Simulation summary

Formula & Space group & Method & Result \\
\hline
orthorhombic Ni$_{5}$RhZn$_{6}$ & Cmmm & r2SCAN & nickel 3d occupation number per atom 9.1; Ni 3d-band center vs. E$_{F}$ (occupied states) -1.81 eV; rhodium 4d occupation number per atom 8.8; Rh 4d-band center vs. E$_{F}$ (occupied states) -2.65 eV; zinc 3d occupation number per atom 10; Zn 3d-band center vs. E$_{F}$ (occupied states) -7.41 eV \\
monoclinic YAsP$_{4}$ & P2$_{1}$/m & r2SCAN & yttrium 4d occupation number per atom 1.8; barycentre of the filled part of the Y 4d band referenced to the valence band edge E$_{v}$ -2.49 eV; arsenic 4s occupation number per atom 1.7; barycentre of the filled part of the As 4s band referenced to the valence band edge E$_{v}$ -10.33 eV; arsenic 4p occupation number per atom 3.5; barycentre of the filled part of the As 4p band referenced to the valence band edge E$_{v}$ -2.77 eV \\